Calculated properties

1. YTiNbIr2 (I-4m2): r2SCAN+SOC E_form -0.81 eV atom⁻¹
2. TiTaGe (P31m), zirconium substituting for titanium, 1 in every 9 substituted: BEEF-vdW energy of substitution 0.59 eV